Calculated properties

Ni$_2$Y$_4$Si$_3$Ge (Cm) / DFT-HSE06 (remark: doubtful: it includes the strain energy of another functional's geometry) / enthalpy of mixing ΔH$_{mix}$ from the C2/m end members Y$_2$NiSi$_2$ and Y$_2$NiGe$_2$ 0.978 meV per atom